Task: estimate the r2SCAN+rVV10 result for Ga2GeSb (space group Amm2).
Answer: volume 24.4 Å³ per atom